Simulation summary

| Formula | System | Method | Remark | Result |
|---|---|---|---|---|
| Cl occupying the oxygen site in underdense a-InGaZnO₄ (ρ = 5.53 g cm⁻³) | Fermi level at the conduction band edge, reference states ½Cl₂ and ½O₂, oxygen site with original nearest neighbors Ga (1.87 Å) and In (2.11, 2.24, 2.42 Å) | hybrid DFT (HSE06) | a learned potential made the glass; not checked against measurements; one site in one model; includes a lasting rearrangement of the glass | ΔE_f (charge +1) 2.55 eV |
| amorphous SiO2 with 4.1 F per nm² | ligand transfer F* + SiCl4 → Cl* + SiFCl3, which hands Cl to a top Si atom (originally bonded to 3 O and 1 F), 1.45 nm² cell | ωB97M-V//r²SCAN+rVV10 with a CCSD(T) cluster correction | not checked against measurements; one patch of a glass that a learned potential made | initial-state adsorption energy E_ads (negative values indicate binding) -0.55 eV; ΔE_r from isolated reactants to desorbed products 0.05 eV; energy of the adsorbed product state with respect to the separated reactants -0.17 eV; product desorption energy 0.21 eV |